Computed values

the gas-phase ligand-exchange reaction Al(CH3)2Cl + SiF4 → Al(CH3)ClF + SiF3CH3 was studied in ωB97X-D3(BJ), where its new Al–F bond length in the first product equals 1.65 Å, its Mayer bond order of the new Al-F bond in the first product equals 1.11, its Hirshfeld partial charge on the Al atom of the first product equals 0.64 e, its length of the newly formed Si–C bond in the second product equals 1.83 Å, its Mayer's bond order for the new silicon-carbon bond in the second-listed product equals 1.18 and its Hirshfeld charge on Si in the second product equals 0.59 e. Within HSE06, an O vacancy adjacent to Ga incorporated on the Al sublattice in sapphire (aluminum oxide) (charge -1, spin 1/2, about C1 symmetry, nucleus: O with 3 Al at 1.82 to 1.91 Å and 1 Ga at 2.18 Å, 2.18 Å from the atom with the most spin) is found to have a smallest-magnitude principal value of the ¹⁷O hyperfine tensor of -37.0 MHz, a ¹⁷O HFC principal value Aii (second largest in magnitude) of -37.1 MHz, a ¹⁷O principal hyperfine coupling constant (largest in magnitude) of -47.7 MHz and a core-polarization contribution to the ¹⁷O isotropic hyperfine coupling constant of 2.01 MHz. the dissociation of adsorbed CH3O into adsorbed CH3 and O on the Al/Ru-terminated RuAl(110) surface was studied in optB88-vdW//rev-vdW-DF2 (remark: the same calculation in rev-vdW-DF2 missed its lab check), where its forward activation barrier from the adsorbed reactant equals 1.14 eV. Within r²SCAN ΔSCF on r²SCAN+rVV10 geometries, an N atom (bonded to 2 C and Ti; one of 2 alike) of intact adsorbed Ti(NMe2)4 on hydroxylated monoclinic ZrO2(-111), with 4.5 bridging OH per nm² (coverage 0.75 per nm²) (remark: not checked against measurements; a bond of the surface opens) is found to have a shift in nitrogen 1s binding energy from that of nitrogen bonded to 2 C and Ti in gaseous tetrakis(dimethylamino)titanium of -0.37 eV, an initial-state part of the N 1s shift (relative to N bonded to 2 C and Ti in gaseous Ti(NMe2)4) of 0.71 eV and a final-state (screening) part of the N 1s shift (relative to N bonded to 2 C and Ti in gaseous Ti(NMe2)4) of -1.08 eV. O in an interstitial position in nickel monosilicide [Pnma, no. 62] (1 bar O2 atmosphere, in the absence of compound formation) was studied in PBEsol on rescaled r²SCAN geometries (remark: not checked against measurements), where its log10 of the oxygen solubility (atoms per host atom) at 100 °C equals -6.1, its log10 of the oxygen solubility (atoms per host atom) at 400 °C equals -5.6 and its log10 of the oxygen solubility (atoms per host atom) at 800 °C equals -5.2. Within PBEsol on r²SCAN geometries, Cd on N's site in Ta2N [P-31m] (the lowest of the inequivalent sites, rich limits set by the pure elements or spontaneous vacancies, ignoring other compounds) (remark: not checked against measurements) is found to have a solution energy of Cd under Ta-rich conditions, relative to bulk Cd of 7.30 eV and a solution energy of Cd under N-rich conditions, relative to bulk Cd of 10.47 eV. Within transition-state theory on r²SCAN+rVV10, a single Ni adatom on monolayer MoSe2 (remark: this method missed its lab check on barriers) is found to have a jump rate per path along the easiest diffusion direction at 25 °C of 0.00016 s⁻¹, a jump rate per path along the easiest diffusion direction at 100 °C of 0.33 s⁻¹, a jump rate per path along the easiest diffusion direction at 250 °C of 2000 s⁻¹ and a jump rate per path along the easiest diffusion direction at 400 °C of 260000 s⁻¹. Li on Ga's site next to Sn on Ga's site in wurtzite GaN [P63mc] (charge 0, spin 1/2, about C1 symmetry) was studied in HSE06, where its net spin magnetization summed over all Ga sites equals -0.02 electrons, its net spin magnetization summed over all Li sites equals 0.03 electrons, its net spin magnetization summed over all N sites equals 0.99 electrons and its net spin magnetization summed over all Sn sites equals 0.00 electrons. Within LAK ΔSCF on r²SCAN geometries, a Ga atom (with a share of the trapped electrons; neighbours O at 1.88, 1.89 and 1.90 Å; nearest metal In at 2.67 Å; 1.61 Å from the defect) at an O vacancy (charge 0; the missing O was bonded to 1 In, 1 Ga and 2 Zn; nearest metals Ga at 1.6 Å, In at 1.6 Å, Zn at 2.7 Å, Zn at 2.9 Å and Ga at 3.1 Å) in amorphous In-Ga-Zn oxide (In:Ga:Zn = 1:1:2) (remark: not checked against measurements; a learned potential made the glass) is found to have a Ga 2p core-level binding energy shift relative to the Ga average in the defect-free film of -0.46 eV. A C atom (bonded to 2 H, O and C; C-O 1.47 Å, C-C 1.51 Å; one of 2 alike) of intact adsorbed Si(OEt)4 on p(2×1)-O/Mo(110) (0.5 ML, threefold hollow) (surface coverage 0.89 nm⁻²) was studied in RPBE ΔSCF on r²SCAN+rVV10 geometries (remark: not checked against measurements; at best metastable, as a reacted form is lower), where its core-level C 1s binding-energy shift (relative to C bonded to 2 H, O and C in gaseous Si(OEt)4, after adding the adsorbate-free surface's work function) equals -0.60 eV. gaseous SiH(NMe2) (name: (dimethylamido)hydridosilicon) was studied in G0W0@ωB97X-D3(BJ)//ωB97X-D3(BJ), where its BE of occupied level 7 (levels counted from the highest, degeneracies grouped) equals 15.7 eV, its BE of occupied level 8 (levels counted from the highest, degeneracies grouped) equals 16.0 eV and its BE of occupied level 9 (levels counted from the highest, degeneracies grouped) equals 17.4 eV. Within r²SCAN+rVV10, an O atom (in C5HF6O2; bonded to C, and to Sn of the surface; one of 2 alike) of reacted hexafluoroacetylacetone (enol) (split into C5HF6O2 (on Sn) and H (on O)) on bare rutile-phase SnO2 (110) substrate (surface coverage 0.78 nm⁻²) (remark: other products may be lower) is found to have a r(O-C) of 1.26 Å, an O–Sn bond length to the surface of 2.10 Å and a height above the topmost non-hydrogen atom of the adsorbate-free surface of 0.6 Å.